{"formula": "bare Si0.5Ge0.5(100), with buckled dimers (p(2×2))", "case": "surface Ge atom (bonded to Si and 2 Ge, and to C of the adsorbate; 0.5 Å below the adsorbate-free surface's top heavy atom) beside intact adsorbed C2H4, coverage 0.82 per nm²", "xc": "r²SCAN+rVV10", "remark": "one random arrangement of the alloy", "bond length Ge-Si [Å]": 2.41, "shortest bond length Ge-Ge [Å]": 2.44, "longest bond length Ge-Ge [Å]": 2.45, "bond length Ge-C (to the adsorbate) [Å]": 2.02}
{"formula": "fourth intermediate in the aqueous cleavage of the Ge-O bond of GeF3-OSi(OH)3 (a cluster model of a silicate of Ge) by HCl", "case": "3 further explicit waters, etchant at 1 mol/L, its parts already together, associative path; at this point: adduct", "xc": "B3LYP-D4/C-PCM", "Ge-O distance (bond to the leaving group) [Å]": 2.255, "Ge-Cl distance (new bond) [Å]": 2.223, "angle between the new bond and the bond to the leaving group [degrees]": 176}
{"formula": "zinc oxide (ZnO)", "case": "magnesium–lithium defect pair (Mg_Zn–Li_i), charge +1, Cs symmetry, local vibrational mode: the 4th highest of 5, in a phonon gap", "xc": "DFT-r2SCAN", "share of the mode's kinetic energy (on the defect's Mg)": 0.39, "share of the mode's kinetic energy (on a nearby Zn, the higher in share of 2 such)": 0.09, "share of the mode's kinetic energy (on an O 1.97 Å from the defect's Mg)": 0.09, "share of the mode's kinetic energy (on a nearby Zn, the lower in share of 2 such)": 0.06, "share of the mode's kinetic energy (on an O 1.96 Å from the defect's Mg, the higher in share of 2 such)": 0.04, "share of the mode's kinetic energy (on an O 1.96 Å from the defect's Mg, the lower in share of 2 such)": 0.03}
{"formula": "Be diffusion along the coincidence interface of Rh(111) with Al-terminated α-Al2O3(0001)", "case": "matched at 3:1 surface cells, rotated by 30°, Al2O3 strained by -2.2% and -2.2%", "xc": "DFT-r2SCAN", "remark": "this method missed its lab check; an idealized interface; the cell's two interfaces act on each other across the thin layer", "migration barrier of the Be interstitial or interstitialcy (along [-101]) [eV]": 1.61, "migration barrier of the Be interstitial or interstitialcy (along [1-21]) [eV]": 1.61}
{"formula": "SiH2I2(ads) → SiHI2(ads) + H(ads) on Si-terminated TaSi2(10-12), CH3-precovered at 7.9 nm⁻²", "case": "1.53 nm² cell", "xc": "harmonic transition-state theory on RPBE//rev-vdW-DF2", "remark": "the surface itself rearranges; an adsorbed state may be short-lived; it may split as it lands; the layer has a lower arrangement that the search missed; the saddle is mainly another motion than the bond's breaking; the reactant is unbound in this method, so this means little", "log10 of the forward rate constant in s⁻¹ (200 °C)": -2.3, "log10 of the forward rate constant in s⁻¹ (300 °C)": 0.3, "log10 of the forward rate constant in s⁻¹ (400 °C)": 2.1}
{"formula": "baddeleyite-type hafnia", "case": "nitrogen–tin defect pair (N_O–Sn_Hf), charge 0, spin 1/2, on the O site with 3 Hf at a mean 2.08 Å, about C1 symmetry, nucleus: N with 1 Sn at 2.06 Å and 2 Hf at 2.16 to 2.19 Å, part of the defect and with the most spin", "xc": "r²SCAN on HSE06 geometries", "remark": "this charge is never the stable one", "quadrupole coupling eQVzz/h of ¹⁴N [MHz]": 5.56, "net spin on the atom (in its Voronoi cell) [electrons]": 0.869}
{"formula": "outward migration of oxygen at Pd(100)", "case": "1.6 O atoms/nm², from its most stable site 2.15 to 4.3 Å deep to that up to 2.15 Å deep", "xc": "r²SCAN+rVV10 on rescaled rev-vdW-DF2 geometries", "remark": "not checked against measurements; not the effective barrier, as the route passes a lower minimum that would trap the atom", "energy of the saddle point relative to the starting site (without zero-point energy) [eV]": 0.82}
{"formula": "amorphous indium zinc oxide with an atomic In:Zn ratio of 1:3", "case": "O atom (bonded to 1 In and 3 Zn at 1.94 to 2.15 Å), defect-free, quenched sample 6", "xc": "r²SCAN with semicore states", "remark": "such values missed their lab check; a learned potential made the glass", "quadrupole coupling C_Q of ¹⁷O [MHz]": -2.14}
{"formula": "3C-SiC", "sg": "F-43m", "case": "Al on Si's site next to B on Si's site, 3C polytype, charge -1, spin 1/2, about Cs symmetry, nucleus: C with 1 B at 1.69 Å, 2 Si at 1.89 Å and 1 Al at 2.12 Å, with the most spin", "xc": "r²SCAN on HSE06 geometries", "remark": "in a test radical the isotropic part was over 25% off the all-electron value", "isotropic ¹³C hyperfine coupling a [MHz]": 57.7, "axial ¹³C hyperfine coupling b (A∥ = a + 2b) [MHz]": 34.8}
{"formula": "beta-Ga2O3", "sg": "C2/m", "case": "Ca on Ga's site next to a vacancy of Ga, charge -1, spin 1/2, on the Ga site with 4 O at a mean 1.84 Å and the Ga site with 6 O at a mean 2.00 Å, about C1 symmetry, nucleus: Ga with 6 O at 1.93 to 2.18 Å, 2.18 Å from the atom with the most spin", "xc": "PBEsol on HSE06 geometries", "remark": "the isotropic part lacks core polarization", "isotropic ⁶⁹Ga hyperfine coupling a [MHz]": -6.45, "axial ⁶⁹Ga hyperfine coupling b (A∥ = a + 2b) [MHz]": 1.99}
{"formula": "theta-tantalum nitride", "case": "tantalum-vacancy-assisted migration of tantalum-site vanadium, path: the lowest for long-range travel within one plane", "xc": "DFT-PBEsol", "remark": "it may have changed its form; not checked against measurements", "migration barrier at -2% biaxial strain in the (001) plane [eV]": 3.699}
{"formula": "AlP (space group F-43m) doped with Ge to 1.5×10²¹ cm⁻³ (6.25% substitution of Al)", "case": "periodic array of neutral dopants, at the undoped r2SCAN lattice, no spin-orbit coupling", "xc": "TASK on r²SCAN geometries", "remark": "not checked against measurements; its carriers are neither clearly free nor bound", "share of the conduction band edge on Ge [%]": 6.7, "spin splitting of the conduction band edge (minority minus majority) [eV]": 0.080}
{"formula": "decomposition step of surface-bound cyclic CCCH2CH2CHCHCH2CH2 to cyclic CCCH2CH2CCHCH2CH2 plus adsorbed H on Ir(100)", "xc": "r²SCAN+rVV10//rev-vdW-DF2", "remark": "not checked against measurements", "reaction energy (each species adsorbed separately) [eV]": -0.63}
{"formula": "reaction CoCp(CO)2* → Co(cyclo[CCHCHCHCH])(CO)2* + H* on Si-terminated CoSi2(111) precovered with 5.4 CH3 per nm²", "case": "1.49 nm² cell", "xc": "harmonic transition-state theory on RPBE//rev-vdW-DF2", "remark": "the surface itself rearranges; may be too fast, as any rise to the separated fragments isn't counted", "log10 of the reaction probability per collision from the gas (300 °C, if the layer doesn't block it)": -18.7}
{"formula": "platinum dialuminide (PtAl2)", "sg": "Fm-3m, no. 225", "case": "free-standing 0.49 nm thick (100) film, 3 atomic layers, both faces Al-terminated, 300 K, current along [011]", "xc": "DFT-r2SCAN", "remark": "not checked against measurements", "ballistic conductance per width [G₀/nm]": 4.44, "ballistic conductance per cross-sectional area [×10¹⁵ S/m²]": 0.699, "ratio to the bulk's ballistic conductance per area": 0.786, "ratio to the bulk's conductivity (at the same constant relaxation time)": 0.732}
{"formula": "perovskite phase of GdScO3", "case": "(111) film at +2% biaxial strain, space group P21/c, pseudocubic axes a ≤ b ≤ c", "xc": "DFT (LDA)", "remark": "not checked against measurements", "lattice constant a [Å]": 3.900, "lattice constant b [Å]": 3.900, "lattice constant c [Å]": 3.974, "volume per formula unit [Å³]": 60.35, "mean bond angle at the anions that join octahedra [degrees]": 141.1, "largest deviation of a cell angle from 90° [degrees]": 2.4}
{"formula": "a-InGaZnO (In:Ga:Zn = 5:1:6)", "case": "11 non-hydroxyl O atoms (those within 4 Å of the defect) at interstitial H (charge +1; as a hydroxyl; nearest metals Zn at 2.4 Å, Zn at 2.4 Å, In at 2.6 Å, Ga at 2.7 Å and In at 2.9 Å)", "xc": "DFT-r2SCAN", "remark": "not checked against measurements; a learned potential made the glass; without the cell's charged background, about 0.2 eV higher per unit of positive charge", "mean initial-state O 1s binding-energy shift (relative to the same atoms without the defect) [eV]": 0.09}
{"formula": "Al2O3/In0.5Ga0.5As(110) interface with a nearby arsenic vacancy", "case": "0.6 Å into the In0.5Ga0.5As from interface 1, the upper (110) face of In0.5Ga0.5As against Al2O3, at a site bonded to 1 Al + 2 Ga + 1 In", "xc": "DFT-HSE06", "remark": "one site in one model", "net spin moment (charge state 0) [μB]": 1, "shortest distance across the vacancy, Ga-In (charge state 0) [Å]": 2.99, "largest Hirshfeld spin of one atom, on Ga (charge state 0) [μB]": 0.19}
{"formula": "Mg_Si at the (131) twin boundary in C54 TiSi2", "case": "substituting for Si 0.5 Å from the boundary plane, one solute atom per 0.73 nm², with a the shortest axis and c the longest", "xc": "DFT-r2SCAN", "remark": "not checked against measurements", "segregation energy from a substitutional site in bulk TiSi2 (negative if bound) [eV]": -0.70}
{"formula": "gaseous NbCl4(OtBu)", "case": "name: (tert-butoxo)tetrachloroniobium", "xc": "binary-encounter-Bethe (BEB) theory on G0W0 levels//ωB97X-D3(BJ)", "remark": "not checked against measurements", "electron-impact ionization rate coefficient (Maxwellian electrons, kT = 2 eV) [m³/s]": 5.6e-16, "electron-impact ionization rate coefficient (Maxwellian electrons, kT = 3 eV) [m³/s]": 5.4e-15, "electron-impact ionization rate coefficient (Maxwellian electrons, kT = 5 eV) [m³/s]": 3.9e-14, "electron-impact ionization rate coefficient (Maxwellian electrons, kT = 10 eV) [m³/s]": 2.1e-13}
{"formula": "amorphous In-Ga-Zn oxide (In:Ga:Zn = 1:3:6)", "case": "O atom (bonded to 1 In, 1 Ga and 2 Zn at 1.86 to 2.21 Å), defect-free, quenched sample 6", "xc": "r²SCAN with semicore states", "remark": "such values missed their lab check; a learned potential made the glass", "quadrupole coupling C_Q of ¹⁷O [MHz]": 1.52}
{"formula": "scission of the Ge–O linkage in Ge(GeH3)2(OH)–OGeH3 (cluster representing the native oxide on Ge) by H3PO4 in water", "case": "3 further explicit waters, etchant at 1 mol/L, associative path", "xc": "LC-ωPBE-D3(BJ)/SMD//B3LYP-D4", "remark": "this method missed its lab check", "Gibbs energy of the reactant complex relative to the separated reactants (25 °C) [kJ/mol]": 3.3, "Gibbs energy of the first transition state relative to the separated reactants (Ge-O forms and H transfer, 25 °C) [kJ/mol]": 34.7, "Gibbs energy of the first intermediate relative to the separated reactants (adduct, 25 °C) [kJ/mol]": 16.1, "Gibbs energy of the second transition state relative to the separated reactants (H transfer, 25 °C) [kJ/mol]": 32.2, "Gibbs energy of the second intermediate relative to the separated reactants (adduct, 25 °C) [kJ/mol]": 32.0, "Gibbs energy of the third transition state relative to the separated reactants (Ge-O breaks and 2 H transfers, 25 °C) [kJ/mol]": 26.4}
{"formula": "surface reaction SiBr2I2* → SiBr2I* + I* over ZrSi2(021), Si-terminated, axes c < a < b", "xc": "r²SCAN+rVV10//rev-vdW-DF2", "remark": "not checked against measurements", "reaction energy (each species adsorbed separately) [eV]": -2.03}
{"formula": "Mn-for-Sc substitution at the coincidence-type interphase boundary between (111)-oriented Al3Sc and (0001)-oriented Ru", "case": "one solute atom per 0.87 nm², matched at 3:13 surface cells, rotated by 16.1°, Ru strained by 2.7% and 2.7%", "xc": "RPBE", "remark": "not checked against measurements; an idealized interface, with no sites tried inside the Ru", "segregation energy from a substitutional site in bulk Al3Sc (negative if bound) (most stable site) [eV]": -0.66}
{"formula": "Zn at the coincidence boundary between Ru (0001) and TiN (001)", "case": "one solute atom per 1.01 nm², matched at 16:11 surface cells, rotated by 4.3°, TiN strained by 3.1% and -0.2%", "xc": "DFT-PBEsol", "remark": "the same calculation in r2SCAN missed its lab check; an idealized interface, with no sites tried inside the TiN", "Rice-Wang change in the work of separation per solute atom (negative if embrittling) (solute on the Ru fracture surface) [eV]": -0.17}
{"formula": "amorphous gallium zinc oxide with an atomic Ga:Zn ratio of 1:2", "case": "O atom (neighbours Ga at 1.86 Å (which has 4 O), Zn at 1.97 Å (4 O), Zn at 2.01 Å (4 O), Zn at 2.34 Å (4 O); 1.54 Å from the defect) at an O vacancy (charge +2; the missing O was bonded to 2 Ga and 2 Zn; nearest metals Zn at 1.6 Å, Zn at 2.1 Å, Ga at 2.4 Å, Ga at 2.9 Å and Zn at 3.1 Å), 1 eV broadening, energy scale calibrated to ZnO's measured peak", "xc": "r²SCAN with half a core hole", "remark": "not checked against measurements; a learned potential made the glass; includes a lasting rearrangement of the glass", "peak cross-section of the O K-edge absorption (1st of 3 peaks) [Mb]": 1.32, "peak cross-section of the O K-edge absorption (2nd of 3 peaks) [Mb]": 0.99, "peak cross-section of the O K-edge absorption (3rd of 3 peaks) [Mb]": 0.65}
{"formula": "InGaZnO4 (amorphous, low density, 5.24 g/cm³)", "case": "In atom (bonded to 6 O; to 7 O without the defect; 2.47 Å from the defect) at an O vacancy (charge +2; the missing O was bonded to 1 In, 1 Ga and 1 Zn; nearest metals Ga at 2.4 Å, In at 2.5 Å, Zn at 2.6 Å, Ga at 2.8 Å and Zn at 3.3 Å)", "xc": "DFT-r2SCAN", "remark": "not checked against measurements; a learned potential made the glass; without the cell's charged background, about 0.2 eV higher per unit of positive charge; with the core hole its sign may differ", "initial-state In 1s binding-energy shift (relative to its element's mean in the defect-free film) [eV]": 0.28, "initial-state In 1s binding-energy shift (relative to the same atom without the defect) [eV]": 0.45}
{"formula": "otherwise H-covered Si(001)-2×1", "case": "band of the bend of SiH bonded to three Si (the higher in wavenumber of 2 such; one mode per cell) at the reacting site after the step BH3(g) → BH2* + H* (at neighbouring atoms of two dimers in one row (bare Si and bare Si)), 2.4 nm² cell", "xc": "r²SCAN+rVV10", "remark": "not checked against measurements; the product may have lower forms", "infrared intensity (per cell, field normal to the surface) [km/mol]": 0.1}
{"formula": "θ-Al2O3", "sg": "C2/m", "case": "Mg on Al's site next to interstitial H, charge +1, spin 1/2, on the Al site with 6 O at a mean 1.93 Å, about C1 symmetry, nucleus: O with 2 Al at 1.83 to 1.98 Å and 1 Mg at 2.11 Å, with the most spin", "xc": "DFT-HSE06", "remark": "HSE06, which gave the structure, may spread the hole too far", "isotropic ¹⁷O hyperfine coupling a [MHz]": -50.9, "axial ¹⁷O hyperfine coupling b (A∥ = a + 2b) [MHz]": -121, "quadrupole coupling eQVzz/h of ¹⁷O [MHz]": -13.7, "field-gradient asymmetry η": 0.30, "net spin on the atom (in its Voronoi cell) [electrons]": 0.803, "net s spin on the atom (in its PAW sphere) [electrons]": 0.012}
{"formula": "zinc-blende GaAs", "sg": "F-43m", "case": "Os on Ga's site, charge 0, spin 1/2, about C3v symmetry, nucleus: As with 4 Ga at 2.45 Å, 6.12 Å from the atom with the most spin, mean of 3 alike", "xc": "PBEsol on HSE06 geometries", "remark": "sensitive to the k-mesh; rough, as it's sensitive to the k-mesh", "quadrupole coupling eQVzz/h of ⁷⁵As [MHz]": 9.98}
{"formula": "hafnium silicate (HfSiO4)", "sg": "I4_1/amd, no. 141", "case": "boron–yttrium defect pair (B_Si–Y_Hf), charge 0, Cs symmetry, local vibrational mode: the 3rd highest of 3, in a phonon gap", "xc": "PBEsol at r²SCAN's lattice", "remark": "its lab check passed, but had no case like this", "harmonic wavenumber [cm-1]": 759}
{"formula": "amorphous indium gallium oxide with an atomic In:Ga ratio of 1:5", "case": "Ga atom (neighbours O at 1.81, 1.84 and 1.87 Å; H at 1.57 Å; nearest metal Ga at 2.94 Å; 1.57 Å from the defect) at interstitial H (charge -1; as H on metal; nearest metals Ga at 1.6 Å, Ga at 2.3 Å, Ga at 2.4 Å, Ga at 2.9 Å and In at 3.2 Å)", "xc": "DFT-r2SCAN", "remark": "such values missed their lab check; a learned potential made the glass; usually not the lowest form at this charge", "quadrupole coupling C_Q of ⁷¹Ga [MHz]": -15.6, "field-gradient asymmetry η": 0.34}